| Crystal | Symmetry | Case | lab value | Theory | Result |
|---|---|---|---|---|---|
| C<sub>2</sub>Si<sub>3</sub> | Imm2, #44 | - | - | DFT (r2SCAN) | calculated density 3.029 g/cm^3; mean NN distance 1.939 Å; unit-cell edge length a 2.998 Å; lattice parameter b 3.107 Å; c 25.49 Å; average nearest-neighbor distance at the 4-coordinate C site 1.851 Å |
| ordered Hf<sub>0.5</sub>Ti<sub>0.5</sub>Si<sub>2</sub> | Amm2, #38 | - | - | DFT-PBE | calculated density 6.081 g/cm^3; mean NN distance 2.538 Å; unit-cell edge length a 3.618 Å; lattice parameter b 3.613 Å; c 14.15 Å; average nearest-neighbor distance at the 10-coordinate Hf site 2.789 Å |
| ordered PtGe<sub>0.5</sub>Si<sub>0.5</sub> | P2<sub>1</sub>, #4 | - | - | DFT (LDA) | calculated density 13.34 g/cm^3; mean NN distance 2.424 Å; unit-cell edge length a 4.892 Å; lattice parameter b 4.613 Å; c 5.921 Å; angle between the a and c axes of the conventional cell 113.9 ° |
| FeYAsS | P4/nmm, #129 | AFM, alternating (100) planes | - | DFT-PBE | calculated density 5.422 g/cm^3; mean NN distance 2.536 Å |
| HgSnF6 | P4/mmm | - | - | r2SCAN+D3(BJ) | calculated density 4.471 g/cm^3; mean NN distance 2.035 Å; unit-cell edge length a 4.220 Å; c 9.038 Å; average nearest-neighbor distance at the 2-coordinate Sn site 1.911 Å |
| ordered Ga<sub>1.5</sub>Al<sub>0.5</sub>S<sub>3</sub> | Cm, #8 | - | - | DFT-PBE | calculated density 3.623 g/cm^3; mean NN distance 2.326 Å; unit-cell edge length a 15.60 Å; lattice parameter b 3.657 Å; c 7.063 Å; angle between the a and c axes of the conventional cell 102.9 ° |
| Mg3ZnO4 | P4/mmm | - | - | DFT-PBE | calculated density 4.297 g/cm^3; mean NN distance 2.126 Å; unit-cell edge length a 3.025 Å; c 8.546 Å; min. NN distance for Zn 2.139 Å |
| Ta<sub>2</sub>NbSi<sub>6</sub> | C222, #21 | - | - | DFT-PBEsol | calculated density 8.020 g/cm^3; mean NN distance 2.566 Å; unit-cell edge length a 4.766 Å; lattice parameter b 8.257 Å; c 6.560 Å; average nearest-neighbor distance at the 10-coordinate Si site 2.682 Å |
| Ga<sub>5</sub>Al<sub>2</sub>P<sub>2</sub>As<sub>5</sub> | R3m, #160 | - | - | DFT-PBEsol | calculated density 4.526 g/cm^3; mean NN distance 2.412 Å; unit-cell edge length a 3.961 Å; c 67.98 Å; average nearest-neighbor distance at the 4-coordinate Ga site 2.420 Å |
| Li<sub>2</sub>HOCl | Pnma, #62 | - | - | DFT-PBEsol | calculated density 1.523 g/cm^3; mean NN distance 1.613 Å; unit-cell edge length a 9.649 Å; lattice parameter b 5.410 Å; c 5.544 Å; average nearest-neighbor distance at the 5-coordinate Cl site 2.374 Å |
| FeMnO<sub>3</sub> | R-3, #148 | - | FeMnO3 (bixbyite, Ia-3): density = 4.945 g/cm³ | DFT-PBE | calculated density 5.277 g/cm^3; mean NN distance 1.932 Å; unit-cell edge length a 4.980 Å; c 13.96 Å; average nearest-neighbor distance at the 6-coordinate Mn site 1.955 Å |
| Ga<sub>3</sub>NPAs | P3m1, #156 | - | - | DFT (r2SCAN) | calculated density 5.060 g/cm^3; mean NN distance 2.184 Å; unit-cell edge length a 3.700 Å; c 9.107 Å; average Ga-site bond length (first coordination sphere) 2.264 Å |
| ordered Cd<sub>2</sub>BeS<sub>1.5</sub>Se<sub>1.5</sub> | P3m1, #156 | - | - | DFT-PBEsol | calculated density 4.919 g/cm^3; mean NN distance 2.368 Å; unit-cell edge length a 3.947 Å; c 20.03 Å; average nearest-neighbor distance at the 4-coordinate Be site 2.318 Å |
| AuAlO<sub>2</sub> | P3m1, #156 | - | - | DFT (r2SCAN) | calculated density 8.182 g/cm^3; mean NN distance 1.885 Å; unit-cell edge length a 2.986 Å |
| CuInCl<sub>4</sub> | R-3m, #166 | - | - | DFT-PBEsol | calculated density 4.028 g/cm^3; mean NN distance 2.234 Å; unit-cell edge length a 5.234 Å; average Cl-site bond length (first coordination sphere) 2.857 Å |
| FeNiP<sub>2</sub>S<sub>6</sub> | C2, #5 | - | - | rev-vdW-DF2 | calculated density 3.320 g/cm^3; mean NN distance 2.124 Å; unit-cell edge length a 5.821 Å; lattice parameter b 10.16 Å; c 6.533 Å; angle between the a and c axes of the conventional cell 107.2 ° |